Formula, Space group, Case, Functional, Result
Ba4SbTe2Br (100) surface, "I4/mmm, No. 139", 6.9 Å film, hybrid DFT (HSE06), ionization potential 3.68 eV
CaPb2O2Cl2, "C2/m, No. 12", "2D slab, 1 layer", r2SCAN+rVV10, cleavage energy 0.33 J/m2